Calculated properties

GaAlP2 (P3m1) by PBE => me* 0.32 m0
CaB2PtO6 (R-3), (10-10) in-plane biaxial strain of +1.5% by PBE (remark: doubtful) => me* 2.79 m0
RbLiTa2O6 (Fm-3m), under 10 GPa by PBEsol => me* 0.38 m0
In5ScN6 (Cm) by PBEsol => me* 0.08 m0
BaSrZn2O2S2 (Amm2), (001) in-plane biaxial strain of -0.75% by r2SCAN+rVV10 => me* 0.43 m0
Ge3Si3N8 (P-6), (0001) in-plane biaxial strain of +1.5% by PBE+D3 => me* 0.39 m0
SbTeI (P21/c) by r2SCAN+D3(BJ) => me* 0.23 m0
WMo3S3Se5 (P3m1) by PBE+D3(BJ) => me* 0.53 m0
manganese telluride (Cmc2_1) by WC (remark: doubtful) => me* 1.67 m0
Ga2SeS, 2D slab, under an in-plane biaxial strain of +0.5% by LDA (remark: doubtful) => me* 0.18 m0
NaLiTa2O6 (R32) by PBEsol (remark: doubtful) => me* 0.58 m0
MnZrO3 (R-3) by rev-vdW-DF2+U => me* 2.03 m0